{"compound": "aqueous reaction with reactants HF and Ge(OH)2(GeH3)2 and products GeH4 and GeF(OH)2(GeH3)", "system": "undissociated molecules at 1 mol/L in pure water, no explicit solvent", "method": "ωB97M-V/SMD//B3LYP-D4", "remark": "checked against only a few measurements; the continuum hydrates HF too weakly", "reaction Gibbs energy Δ_rG at 25 °C [kJ mol⁻¹]": -57.6, "electronic reaction energy [kJ mol⁻¹]": -48.8}
{"compound": "reaction CH3C(O)OOH + [SiH(OH)(BH3)(SiH3)]⁻ = CH3COOH + [Si(OH)2(BH3)(SiH3)]⁻ (aqueous, as written)", "system": "undissociated molecules at 1 mol/L in pure water, no explicit solvent", "method": "r²SCAN-D4/SMD//B3LYP-D4", "remark": "checked against only a few measurements", "reaction Gibbs energy Δ_rG at 25 °C [kJ mol⁻¹]": -421.8}
{"compound": "the aqueous reaction H2O + Zn(OH)(OZn(OH)(H2O)2)(H2O)2 → Zn(OH)2(H2O)2 + Zn(OH)2(H2O)2", "system": "undissociated molecules at 1 mol/L in pure water, no explicit solvent", "method": "ωB97M-V/SMD//B3LYP-D4", "remark": "checked against only a few measurements", "reaction Gibbs energy Δ_rG at 25 °C [kJ mol⁻¹]": 50.4, "electronic reaction energy [kJ mol⁻¹]": 92.9}
{"compound": "aqueous reaction with reactants NH2OH and GeH2(SiH3)2 and products GeH2(ONH2)(SiH3) and SiH4", "system": "undissociated molecules at 1 mol/L in pure water, no explicit solvent", "method": "ωB97M-V/SMD//B3LYP-D4", "remark": "checked against only a few measurements", "reaction Gibbs energy Δ_rG at 25 °C [kJ mol⁻¹]": 3.6, "electronic reaction energy [kJ mol⁻¹]": 10.3}
{"compound": "solution reaction HF + Ti(OH)3(OTi(OH)3) → TiF(OH)3 + Ti(OH)4 (solvent: water)", "system": "undissociated molecules at 1 mol/L in pure water, no explicit solvent", "method": "r²SCAN-D4/SMD//B3LYP-D4", "remark": "checked against only a few measurements; the continuum hydrates HF too weakly", "reaction Gibbs energy Δ_rG at 25 °C [kJ mol⁻¹]": -36.6}
{"compound": "reaction producing Si(OH)4 plus YF(OH)2(H2O) from Y(OH)2(OSi(OH)3)(H2O) and HF in aqueous medium", "system": "undissociated molecules at 1 mol/L in pure water, no explicit solvent", "method": "LC-ωPBE-D3(BJ)/SMD//B3LYP-D4", "remark": "checked against only a few measurements; the continuum hydrates HF too weakly", "reaction Gibbs energy Δ_rG at 25 °C [kJ mol⁻¹]": -48.2}
{"compound": "the aqueous reaction S(O)2(OH)(OOH) + SiH2(GeH3)2 → H2SO4 + SiH2(GeH3)(OGeH3)", "system": "undissociated molecules at 1 mol/L in pure water, no explicit solvent", "method": "r²SCAN-D4/SMD//B3LYP-D4", "remark": "checked against only a few measurements", "reaction Gibbs energy Δ_rG at 25 °C [kJ mol⁻¹]": -422.1}
{"compound": "the aqueous reaction H2O + SiF3(OGe(OH)3) → SiF3(OH) + Ge(OH)4", "system": "undissociated molecules at 1 mol/L in pure water, no explicit solvent", "method": "ωB97M-V/C-PCM//B3LYP-D4", "remark": "checked against only a few measurements", "reaction Gibbs energy Δ_rG at 25 °C [kJ mol⁻¹]": -3.0}
{"compound": "the aqueous reaction Cl2 + Ge(OH)2(SiH3)2 → GeCl(OH)2(SiH3) + SiH3Cl", "system": "undissociated molecules at 1 mol/L in pure water, no explicit solvent", "method": "LC-ωPBE-D3(BJ)/SMD//B3LYP-D4", "remark": "checked against only a few measurements", "reaction Gibbs energy Δ_rG at 25 °C [kJ mol⁻¹]": -348.8}
{"compound": "aqueous reaction with reactants Si(OCH2CH3)4 and H2O and products CH3CH2OH and Si(OH)(OCH2CH3)3", "system": "undissociated molecules at 1 mol/L in pure water, no explicit solvent", "method": "DLPNO-CCSD(T)/CBS//B3LYP-D4 plus ωB97M-V/SMD solvation", "remark": "checked against only a few measurements", "reaction Gibbs energy Δ_rG at 25 °C [kJ mol⁻¹]": -14.7}
{"compound": "aqueous reaction with reactants HF and SiH(SiH3)(OSiH3)2 and products SiHF(OSiH3)2 and SiH4", "system": "undissociated molecules at 1 mol/L in pure water, no explicit solvent", "method": "ωB97M-V/C-PCM//B3LYP-D4", "remark": "checked against only a few measurements", "reaction Gibbs energy Δ_rG at 25 °C [kJ mol⁻¹]": -168.5}
{"compound": "aqueous reaction with reactants H2O and SiH3(GeH3) and products SiH2(OH)(GeH3) and H2", "system": "undissociated molecules at 1 mol/L in pure water, no explicit solvent", "method": "ωB97M-V/C-PCM//B3LYP-D4", "remark": "checked against only a few measurements", "reaction Gibbs energy Δ_rG at 25 °C [kJ mol⁻¹]": -57.1}
{"compound": "aqueous reaction Si(OH)2(OSiH3)(C(CH3)3) + H2O → Si(OH)3(C(CH3)3) + SiH3(OH)", "system": "undissociated molecules at 1 mol/L in pure water, no explicit solvent", "method": "ωB97M-V/SMD//B3LYP-D4", "remark": "checked against only a few measurements", "reaction Gibbs energy Δ_rG at 25 °C [kJ mol⁻¹]": 6.2, "electronic reaction energy [kJ mol⁻¹]": 21.6}
{"compound": "the aqueous reaction H3PO4 + Si(OH)(OSiH3)(NHSiH3)2 → SiH3(NH2) + Si(OH)(OSiH3)(NHSiH3)(OP(O)(OH)2)", "system": "undissociated molecules at 1 mol/L in pure water, no explicit solvent", "method": "LC-ωPBE-D3(BJ)/SMD//B3LYP-D4", "remark": "checked against only a few measurements", "reaction Gibbs energy Δ_rG at 25 °C [kJ mol⁻¹]": -31.1}
{"compound": "aqueous-phase conversion of CH3COOH and Si(NH2)3(N(SiH3)2) to Si(NH2)3(OC(O)(CH3)) and SiH3(NHSiH3)", "system": "undissociated molecules at 1 mol/L in pure water, no explicit solvent", "method": "LC-ωPBE-D3(BJ)/SMD//B3LYP-D4", "remark": "checked against only a few measurements", "reaction Gibbs energy Δ_rG at 25 °C [kJ mol⁻¹]": -21.5}
{"compound": "aqueous reaction with reactants H2O and Si(OH)3(OSiF3) and products SiF3(OH) and Si(OH)4", "system": "undissociated molecules at 1 mol/L in pure water, no explicit solvent", "method": "ωB97M-V/C-PCM//B3LYP-D4", "remark": "checked against only a few measurements", "reaction Gibbs energy Δ_rG at 25 °C [kJ mol⁻¹]": 0.6}
{"compound": "aqueous reaction HF + H16Si10 (SMILES [SiH2]1[SiH]2[SiH2][SiH]3[SiH2][SiH]1[SiH2][SiH]([SiH2]2)[SiH2]3) → H15FSi10 (SMILES F[SiH]1[SiH]2[SiH2][SiH]3[SiH2][SiH]([SiH2]2)[SiH2][SiH]1[SiH2]3) + H2", "system": "undissociated molecules at 1 mol/L in pure water, no explicit solvent", "method": "r²SCAN-D4/SMD//B3LYP-D4", "remark": "checked against only a few measurements; the continuum hydrates HF too weakly", "reaction Gibbs energy Δ_rG at 25 °C [kJ mol⁻¹]": -80.7}
{"compound": "aqueous reaction with reactants H2O and Si(OH)3(CH2Cl) and products CH3Cl and Si(OH)4", "system": "undissociated molecules at 1 mol/L in pure water, no explicit solvent", "method": "LC-ωPBE-D3(BJ)/SMD//B3LYP-D4", "remark": "checked against only a few measurements", "reaction Gibbs energy Δ_rG at 25 °C [kJ mol⁻¹]": -108.2}
{"compound": "aqueous reaction with reactants H2O2 and Ga(OH)2(AsH2)(H2O) and products H2O and Ga(OH)2(OAsH2)(H2O)", "system": "undissociated molecules at 1 mol/L in pure water, no explicit solvent", "method": "PBE0-D3(BJ)/SMD//B3LYP-D4", "remark": "checked against only a few measurements", "reaction Gibbs energy Δ_rG at 25 °C [kJ mol⁻¹]": -292.1}
{"compound": "the aqueous reaction HF + SiHF(GeH3)2 → SiF2(GeH3)2 + H2", "system": "undissociated molecules at 1 mol/L in pure water, no explicit solvent", "method": "DLPNO-CCSD(T)/CBS//B3LYP-D4 plus ωB97M-V/SMD solvation", "remark": "checked against only a few measurements; the continuum hydrates HF too weakly", "reaction Gibbs energy Δ_rG at 25 °C [kJ mol⁻¹]": -103.9}
{"compound": "reaction in water from reactants H3PO4 and Si(OH)2(NHSiH3)(CH2SiH3) to products SiH3(NH2) and Si(OH)2(CH2SiH3)(OP(O)(OH)2)", "system": "undissociated molecules at 1 mol/L in pure water, no explicit solvent", "method": "ωB97M-V/SMD//B3LYP-D4", "remark": "checked against only a few measurements", "reaction Gibbs energy Δ_rG at 25 °C [kJ mol⁻¹]": -37.0, "electronic reaction energy [kJ mol⁻¹]": -41.0}
{"compound": "aqueous reaction with reactants H2O and SiH2(OH)(OSiH3) and products SiH2(OH)2 and SiH3(OH)", "system": "undissociated molecules at 1 mol/L in pure water, no explicit solvent", "method": "LC-ωPBE-D3(BJ)/SMD//B3LYP-D4", "remark": "checked against only a few measurements", "reaction Gibbs energy Δ_rG at 25 °C [kJ mol⁻¹]": 6.6}
{"compound": "aqueous reaction with reactants HF and Si(SiH3)(OSiH3)3 and products SiF(OSiH3)3 and SiH4", "system": "undissociated molecules at 1 mol/L in pure water, no explicit solvent", "method": "LC-ωPBE-D3(BJ)/SMD//B3LYP-D4", "remark": "checked against only a few measurements; the continuum hydrates HF too weakly", "reaction Gibbs energy Δ_rG at 25 °C [kJ mol⁻¹]": -140.6}
{"compound": "aqueous reaction with reactants HF and SiH2(OH)(SiH2SiH3) and products SiH2F(OH) and Si2H6", "system": "undissociated molecules at 1 mol/L in pure water, no explicit solvent", "method": "LC-ωPBE-D3(BJ)/SMD//B3LYP-D4", "remark": "checked against only a few measurements; the continuum hydrates HF too weakly", "reaction Gibbs energy Δ_rG at 25 °C [kJ mol⁻¹]": -133.1}
{"compound": "aqueous reaction with reactants H2O and Si(SiH3)3(SiH2OH) and products SiH2(OH)2 and SiH(SiH3)3", "system": "undissociated molecules at 1 mol/L in pure water, no explicit solvent", "method": "LC-ωPBE-D3(BJ)/SMD//B3LYP-D4", "remark": "checked against only a few measurements", "reaction Gibbs energy Δ_rG at 25 °C [kJ mol⁻¹]": -88.7}
{"compound": "aqueous reaction H3PO4 + Y(OH)2(OSi(OH)3)(H2O) → Y(OH)2(OP(O)(OH)2)(H2O) + Si(OH)4", "system": "undissociated molecules at 1 mol/L in pure water, no explicit solvent", "method": "DLPNO-CCSD(T)/CBS//B3LYP-D4 plus ωB97M-V/SMD solvation", "remark": "checked against only a few measurements", "reaction Gibbs energy Δ_rG at 25 °C [kJ mol⁻¹]": -51.8}
{"compound": "the aqueous reaction HF + SiH(SiH3)2(OSiH3) → SiF(SiH3)2(OSiH3) + H2", "system": "undissociated molecules at 1 mol/L in pure water, no explicit solvent", "method": "ωB97M-V/C-PCM//B3LYP-D4", "remark": "checked against only a few measurements", "reaction Gibbs energy Δ_rG at 25 °C [kJ mol⁻¹]": -110.2}
{"compound": "reaction in water from reactants H2SO4 and Si(OH)(OSiH3)3 to products H2O and Si(OSiH3)3(OS(O)2(OH))", "system": "undissociated molecules at 1 mol/L in pure water, no explicit solvent", "method": "r²SCAN-D4/SMD//B3LYP-D4", "remark": "checked against only a few measurements", "reaction Gibbs energy Δ_rG at 25 °C [kJ mol⁻¹]": 20.7}
{"compound": "aqueous reaction with reactants H2O2 and Si(OH)3(OSiH3) and products Si(OH)3(OOH) and SiH3(OH)", "system": "undissociated molecules at 1 mol/L in pure water, no explicit solvent", "method": "DLPNO-CCSD(T)/CBS//B3LYP-D4 plus ωB97M-V/SMD solvation", "remark": "checked against only a few measurements", "reaction Gibbs energy Δ_rG at 25 °C [kJ mol⁻¹]": 29.8}
{"compound": "the aqueous reaction HCl + Ge(OH)2(GeH3)2 → GeH4 + GeCl(OH)2(GeH3)", "system": "undissociated molecules at 1 mol/L in pure water, no explicit solvent", "method": "DLPNO-CCSD(T)/CBS//B3LYP-D4 plus ωB97M-V/SMD solvation", "remark": "checked against only a few measurements", "reaction Gibbs energy Δ_rG at 25 °C [kJ mol⁻¹]": -57.6}
{"compound": "aqueous reaction with reactants SiH(OH)(NH2)(SiH3) and H2O and products Si(OH)2(NH2)(SiH3) and H2", "system": "undissociated molecules at 1 mol/L in pure water, no explicit solvent", "method": "DLPNO-CCSD(T)/CBS//B3LYP-D4 plus ωB97M-V/SMD solvation", "remark": "checked against only a few measurements", "reaction Gibbs energy Δ_rG at 25 °C [kJ mol⁻¹]": -85.0}
{"compound": "conversion of Si(NH2)3(NHSi(NH2)3) and H2O into Si(NH2)4 and Si(OH)(NH2)3 in water", "system": "undissociated molecules at 1 mol/L in pure water, no explicit solvent", "method": "LC-ωPBE-D3(BJ)/SMD//B3LYP-D4", "remark": "checked against only a few measurements", "reaction Gibbs energy Δ_rG at 25 °C [kJ mol⁻¹]": -39.2}